DFT results

We ran hybrid DFT (HSE06) on HfPtSi [F-43m] (temperature: 300) and found that its lattice thermal conductivity along the most conductive direction at 300 K from the Boltzmann transport equation with HSE06 is 28.05 W/mK, its average lattice thermal conductivity without isotope scattering at 300 K from the Boltzmann transport equation using HSE06 is 29.11 W/mK, its relative weight of the four-phonon channel in the scattering of phonons that carry heat, from HSE06-based Boltzmann transport at 300 K is 5.8 %, its thermal-conductivity-weighted median phonon mean free path at 300 K from HSE06 BTE calculations is 132.3 nm, its phonon thermal conductivity along a at 300 K from the BTE with HSE06 force constants is 28.05 W/mK and its κ_L along b at 300 K (BTE, HSE06) is 28.05 W/mK.